DFT results

[vdW-DF3-opt1] orthorhombic Hf3Bi2Sb (Cmcm, #63) (remark: doubtful: it includes the strain energy of another functional's geometry): formation energy = -0.36 eV per atom
[HSE] monoclinic Bi3RuFe2O9 (C2/m, #12): computed band gap = 0.00 eV